Computed values

Compound, Space group, Case, Method, Electron affinity [eV], experimental value
BaGa2O4 (0001) surface, "P6322, hexagonal", "outermost layer BaO, subsurface Ga, from the bulk band edges", HSE06, 1.54, -
Mg2Si2AsP3 (30-1) surface, "C2, monoclinic", "outermost layer P, subsurface Mg2Si2AsP, from the bulk band edges", r2SCAN, 4.11, -
Ba2SrWO6 (0001) surface, "R-3, rhombohedral", "outermost layer half a layer of Sr, subsurface Ba, from the bulk band edges", HSE06, -0.38, -
Ag3PO4 (10-1) surface, "C2/c, monoclinic", "outermost layer half a layer of Ag, subsurface O, from the bulk band edges", r2SCAN, 4.37, -
CuZn3O(PO4)2 (110) surface, "C2/m, monoclinic", "outermost layer O, subsurface O, from the bulk band edges", HSE06, 4.68, -
ZnS (10-10) surface, "P3m1, trigonal", "outermost layer Zn2S2 (out of Zn3S3), subsurface Zn3S3, from the bulk band edges", HSE06, 3.41, ZnS (phase not stated): electron affinity = 3.82 eV (300 K)
21R-SiC, R3m, "(10-11) surface, ending in Si over C, Si, C and Si, from the bulk band edges", HSE06, 3.50, "SiC (4H, P63mc): electron affinity = 3.2 eV"
MgZn3S4 (001) surface, "Pm, monoclinic", "outermost layer ZnS, subsurface MgS, from the bulk band edges", HSE06, 3.60, -
GaAl(BO3)2 (10-14) surface, "R-3, rhombohedral", "outermost layer 2 O, subsurface GaAlB2O2, from the bulk band edges", HSE06, 2.21, -
GdFeO3-type BiRhO3 (100) surface, -, "outermost layer 2 O, subsurface Bi, from the bulk band edges", r2SCAN, 4.46, -
HfTeO5, C2/c, "(110) surface, ending in O over O and 2 Te, from the bulk band edges", HSE06, 5.29, -
Y3Au3Sb4, I-43d, "(100) surface, ending in 2 Sb over Y2Au2, from the bulk band edges", HSE06, 3.84, -